Simulation summary

monoclinic Ag3Cd2BiO6(010) slab (space group C2/m, monoclinic), 5.1 Å film; v2-sregTM; calculated minimum direct energy gap 0.317 eV
monoclinic Nb8Ni3Pt (space group C2/m, monoclinic); r2SCAN; mass density 9.757 g cm⁻³; mean distance to the closest neighbouring atom 2.652 angstrom; unit-cell parameter a 8.402 angstrom; lattice parameter b 7.163 angstrom; unit cell dimension c 6.641 angstrom; conventional-cell β 108.4 deg
orthorhombic Ca2MgS3(010) slab (space group Immm, orthorhombic), 13.8 Å film; rMS-RPBEl; ionization potential 4.9 eV
B-V2O5 (space group C2/c), Sn substituting for V, 1 in 12; PBEsol; calculated widest DOS gap near the Fermi level E_F 1.492 eV; calculated energy gap between occupied and unoccupied states 0.000 eV; vs measured: undoped V2O5 (Pmmn): band gap 2.23 eV